First-principles data

Task: estimate the DFT (r2SCAN) result for orthorhombic SrCaPd₂Zn [Imm2].
Answer: interband imaginary permittivity ε″ at 0.5 eV 35, interband imaginary permittivity ε″ at 0.75 eV 36, interband imaginary permittivity ε″ at 1 eV 27, interband imaginary permittivity ε″ at 1.25 eV 18, interband imaginary permittivity ε″ at 1.5 eV 13 and interband imaginary permittivity ε″ at 2 eV 8.7

Task: estimate the DFT (r2SCAN) result for orthorhombic BaNi₅Si₂ [Immm].
Answer: interband imaginary permittivity ε″ at 3 eV 11 and interband imaginary permittivity ε″ at 5 eV 4.8

Task: estimate the DFT (r2SCAN) result for orthorhombic CaIr₂B₂ [Fddd].
Answer: interband imaginary permittivity ε″ at 3 eV 14 and interband imaginary permittivity ε″ at 5 eV 6.1

Task: estimate the DFT (r2SCAN) result for orthorhombic MgIrGa₄ [Pmma].
Answer: interband imaginary permittivity ε″ at 3 eV 24 and interband imaginary permittivity ε″ at 5 eV 8.2